| Formula | Symmetry | System | Method | Result |
|---|---|---|---|---|
| C15 NbCr$_2$ | Fd$\bar{3}$m, no. 227 | Pb-for-Cr substitution ($\mathrm{Pb_{Cr}}$), 1 in 16 | DFT (r2SCAN) | lattice constant a 6.995 Å; average nearest-neighbor distance at the 6-coordinate dopant site 2.658 Å; change in average atomic volume 3.550 % |
| Hf6PtTe2 | P31m | - | DFT (r2SCAN) | lattice constant a 7.679 Å; unit-cell parameter c 3.701 Å |
| MnFe$_4$Pd$_2$Ni | P4/mmm, no. 123 | - | DFT (PBEsol) | lattice constant a 2.625 Å; unit-cell parameter c 14.35 Å; mass per unit volume 9.234 g/cc; mean nearest-neighbor separation 2.546 Å; mean bond length at the Mn site for 12-fold coordination 2.578 Å |
| beta-SrCN$_2$ | - | As-for-N substitution ($\mathrm{As_{N}}$), 1 in 16 | DFT (r2SCAN) | lattice constant a 4.055 Å; unit-cell parameter c 15.20 Å; avg. dopant–NN distance 1.743 Å; change in average atomic volume 4.892 % |
| scheelite-type ZrGeO$_4$ | - | Mn-for-Ge substitution ($\mathrm{Mn_{Ge}}$), 12.5% Mn | hybrid DFT (HSE06) | lattice constant a 4.865 Å; unit-cell parameter c 10.53 Å; average nearest-neighbor distance at the 4-coordinate dopant site 1.802 Å; change in average atomic volume -0.084 % |
| SrCaNI | P6$_3$mc, no. 186 | - | DFT (r2SCAN) | lattice constant a 3.907 Å; unit-cell parameter c 15.03 Å |
| Ti7Bi | I4/mmm | Sc substituting for Ti (next to 4 Bi and 8 Ti), 1 in 28 | DFT (r2SCAN) | lattice constant a 4.089 Å; unit-cell parameter c 17.53 Å; average nearest-neighbor distance at the 12-coordinate dopant site 3.067 Å; change in average atomic volume 1.086 % |
| Cs$_2$ZnP$_2$Se$_6$ | P$\bar{1}$, no. 2 | I-for-Se substitution ($\mathrm{I_{Se}}$) (site 1 of 6), 1 in 24 | DFT (PBEsol) | lattice constant a 7.682 Å; lattice parameter b 7.652 Å; unit-cell parameter c 12.53 Å; avg. dopant–NN distance 2.953 Å; change in average atomic volume 0.950 % |
| TaWSSe$_3$ | Cm, no. 8 | Br-for-Se substitution ($\mathrm{Br_{Se}}$) (site 1 of 6), 1 in 12 | r2SCAN+D3(BJ) | lattice constant a 26.41 Å; lattice parameter b 3.336 Å; unit-cell parameter c 5.780 Å; average nearest-neighbor distance at the 3-coordinate dopant site 2.676 Å; change in average atomic volume 0.216 % |
| Y$_2$IrGa$_3$ | P6$_3$/mmc, no. 194 | - | DFT (r2SCAN) | lattice constant a 5.476 Å; unit-cell parameter c 8.584 Å; mass per unit volume 8.630 g/cc; mean nearest-neighbor separation 2.780 Å; minimum nearest-neighbour distance 2.657 Å |
| Ca$_2$CuO$_3$ | Immm, no. 71 | Hf-for-Ca substitution ($\mathrm{Hf_{Ca}}$), 1 in 10 | DFT (r2SCAN) | lattice constant a 3.202 Å; lattice parameter b 3.719 Å; unit-cell parameter c 12.46 Å; average nearest-neighbor distance at the 7-coordinate dopant site 2.209 Å; change in average atomic volume -0.227 % |
| Nb5W2 | I4/mmm | - | DFT (r2SCAN) | lattice constant a 3.241 Å; unit-cell parameter c 23.04 Å |
| CdHg$_3$ZnTe$_5$ | R3m, no. 160 | Bi-for-Te substitution ($\mathrm{Bi_{Te}}$) (site 4 of 5), 1 in 20 | DFT (r2SCAN) | lattice constant a 4.581 Å; unit-cell parameter c 56.24 Å; average nearest-neighbor distance at the 4-coordinate dopant site 2.745 Å; change in average atomic volume 0.053 % |
| tetragonal GaNaTe2 | I-42d | Si dopant on a Ga site (SiGa), sublattice concentration 1/8 | DFT (r2SCAN) | lattice constant a 7.160 Å; unit-cell parameter c 10.62 Å; average nearest-neighbor distance at the 4-coordinate dopant site 2.660 Å; change in average atomic volume 0.599 % |
| TlCu$_2$InCl$_6$ | R$\bar{3}$, no. 148 | Al-for-In substitution ($\mathrm{Al_{In}}$), 1 in 4 | DFT (r2SCAN) | lattice constant a 6.616 Å; unit-cell parameter c 21.47 Å; average nearest-neighbor distance at the 6-coordinate dopant site 2.348 Å; change in average atomic volume -2.083 % |
| MgCd$_3$S$_3$Te | Cm, no. 8 | Sb-for-Te substitution ($\mathrm{Sb_{Te}}$) (next to 3 Cd and 1 Mg), 1 in 4 | DFT (r2SCAN) | lattice constant a 28.07 Å; lattice parameter b 4.173 Å; unit-cell parameter c 7.380 Å; average nearest-neighbor distance at the 4-coordinate dopant site 2.754 Å; change in average atomic volume -0.333 % |